Within rev-vdW-DF2, atomic H adsorbed on Al-terminated RuAl(100) precovered with 2.5 (EtCp) per nm² (cell cross-section 1.61 nm^2) (remark: this method missed its lab check on clean surfaces; the layer rearranges into a higher form than its reference, and a lower one may exist; the search may have missed a lower arrangement of the layer) is found to have a formation energy (against H2(g)) of 0.10 eV.
Within a collision-limit estimate on CCSD(T)//PBE0-D3(BJ), the gas-phase reaction InH3(py) → InH3 + pyridine (py: pyridine) (remark: not checked against measurements) is found to have a log10 of an upper bound on the high-pressure rate constant in s⁻¹ (200 °C) of 7.6, a log10 of an upper bound on the high-pressure rate constant in s⁻¹ (300 °C) of 9.2 and a log10 of an upper bound on the high-pressure rate constant in s⁻¹ (400 °C) of 10.3.
Zn-Zr co-doped h-BN-like AlN (8.33% Zn, 8.33% Zr of cation sites), constrained to be planar (wz (0001) in-plane lattice, ε∥ = +2%, 1 SQS, Al40Zn4Zr4N48) was studied in HSE06 on r2SCAN+rVV10 geometries (remark: this method missed its lab check), where its computed band gap (counting any defect levels) equals 2.95 eV.
Within r2SCAN-D4//ωB97X-D3(BJ) (ωB97X-V for some structures), gas-phase ligand exchange between ReCl5 and Zn(C2H5)2 to form Re(C2H5)Cl4 and Zn(C2H5)Cl (remark: not checked against measurements; strong spin-orbit coupling is left out) is found to have a reaction enthalpy at 298 K of -109.8 kJ/mol.